| Compound | Symmetry | Theory | Formation energy relative to the convex hull [meV atom⁻¹] | Cohesive energy per atom [eV per atom] | Density [g/cm³] |
|---|---|---|---|---|---|
| KAlP4O12 | C2/m | r²SCAN | 0.0 | 5.42 | 2.49 |